{"compound": "Ba2YAsO6", "space_group": "Fm-3m", "method": "DFT-r2SCAN", "rigidity modulus [GPa]": 91.9, "Young's modulus [GPa]": 230}
{"compound": "Li₂PdO₂", "space_group": "Immm", "method": "DFT-r2SCAN", "rigidity modulus [GPa]": 49, "Young's modulus [GPa]": 126}
{"compound": "B20 OsSi", "method": "DFT-r2SCAN", "rigidity modulus [GPa]": 88, "Young's modulus [GPa]": 233}
{"compound": "Li₂PtO₃", "space_group": "C2/m", "method": "DFT-r2SCAN", "rigidity modulus [GPa]": 57, "Young's modulus [GPa]": 148}